Formula; Symmetry; Case; Theory; Remark; Result
rhombohedral SrHfSbBi(11-20) slab; R3m; d_slab = 6.4 Å; optB88-vdW; -; density of states within about 0.2 eV of the Fermi level 0.927 states/eV per atom
hexagonal NiSe; P63/mmc; (10-10) surface, 6.3 Å film; DFT-LDA; -; density of states within about 0.2 eV of the Fermi level 0.694 states/eV per atom
cubic Fe(1 1 1) slab; Fm-3m; d_slab = 3.9 Å; WC; -; "density of states within about 0.2 eV of the Fermi level 1.996 states/eV per atom; largest spin moment on one atom 0.000 μB"
rhombohedral SiTiN2(11-20) slab; R-3m; d_slab = 4.2 Å; DFT (PBEsol); -; density of states within about 0.2 eV of the Fermi level 0.522 states/eV per atom
delta-TiN(1 1 0) slab; -; d_slab = 10.3 Å; DFT (r2SCAN); -; density of states within about 0.2 eV of the Fermi level 0.427 states/eV per atom
TiTaSi4; P21/m; (010) surface, 7.2 Å film; DFT (PBE); -; density of states within about 0.2 eV of the Fermi level 0.421 states/eV per atom
B1 MnO(0 0 1) slab; -; d_slab = 8.9 Å; DFT-LDA; not the ground state; "density of states within about 0.2 eV of the Fermi level 0.276 states/eV per atom; spin polarisation near the Fermi level 25.32 %; largest spin moment on one atom 4.766 μB"
NiAl; -; slab model of the (11-20) surface, slab thickness ca. 8 Å, Miller indices {110} in the underlying cubic lattice, Ga substitution at the outermost Al positions; DFT (PBE); -; density of states within about 0.2 eV of the Fermi level 0.610 states/eV per atom
tetragonal MnFePtNi(1 1 0) slab; P4mm; d_slab = 9.5 Å; DFT (PBEsol); -; "density of states within about 0.2 eV of the Fermi level 0.837 states/eV per atom; spin polarisation near the Fermi level -40.37 %; largest spin moment on one atom 3.897 μB"
α-YAl3; -; -; DFT (r2SCAN); -; density of states within about 0.2 eV of the Fermi level 0.311 states/eV per atom
monoclinic ordered CoGe0.4Si0.6; C2/m; -; DFT (r2SCAN); -; "density of states within about 0.2 eV of the Fermi level 0.335 states/eV per atom; spin polarisation near the Fermi level -3.55 %; largest spin moment on one atom 0.928 μB"
rhombohedral Ti2O3(0001) slab; R-3c; d_slab = 4.6 Å; DFT (r2SCAN); -; density of states within about 0.2 eV of the Fermi level 0.658 states/eV per atom
tetragonal Zr2N; P4_2/mnm; -; rev-vdW-DF2; -; density of states within about 0.2 eV of the Fermi level 0.541 states/eV per atom
VSnS4; C2/m; sheet, 2 layers; DFT (PBEsol); -; "density of states within about 0.2 eV of the Fermi level 0.402 states/eV per atom; spin polarisation near the Fermi level 64.65 %; largest spin moment on one atom 0.725 μB"
monoclinic MnFeB8(1 1 0) slab; P2/m; d_slab = 5.0 Å; DFT (r2SCAN); -; "density of states within about 0.2 eV of the Fermi level 0.142 states/eV per atom; spin polarisation near the Fermi level 3.29 %; largest spin moment on one atom 0.880 μB"
monoclinic TiSnSe4; P2/m; two-dimensional structure, thickness of 2 layers; r2SCAN+rVV10; -; density of states within about 0.2 eV of the Fermi level 0.194 states/eV per atom
3R-TaS2; R3m; two-dimensional structure, thickness of 2 layers; DFT-LDA; -; density of states within about 0.2 eV of the Fermi level 0.750 states/eV per atom
orthorhombic VTaO4(1 0 0) slab; Cmmm; d_slab = 13.1 Å; DFT (PBEsol); -; "density of states within about 0.2 eV of the Fermi level 0.416 states/eV per atom; spin polarisation near the Fermi level 67.10 %; largest spin moment on one atom 1.835 μB"
trigonal AuCuSn2(10-10) slab; P-3m1; d_slab = 14.9 Å; DFT (PBE); -; density of states within about 0.2 eV of the Fermi level 0.419 states/eV per atom
orthorhombic YAlGe(1 0 0) slab; Cmcm; d_slab = 8.1 Å; DFT (PBE); -; density of states within about 0.2 eV of the Fermi level 0.455 states/eV per atom
MnCo; P-6m2; (11-20) surface, 8.5 Å film; DFT-LDA; doubtful; density of states within about 0.2 eV of the Fermi level 1.918 states/eV per atom
monoclinic ordered Zr0.5Ti0.5SSe; Pm; two-dimensional structure, thickness of 2 layers; DFT (PBE); doubtful; density of states within about 0.2 eV of the Fermi level 0.122 states/eV per atom
NbHfSe2Te2; P2/m; -; DFT (PBE); -; density of states within about 0.2 eV of the Fermi level 0.550 states/eV per atom
monoclinic ordered TiGe0.5Si1.5; C2; -; DFT (r2SCAN); -; density of states within about 0.2 eV of the Fermi level 0.346 states/eV per atom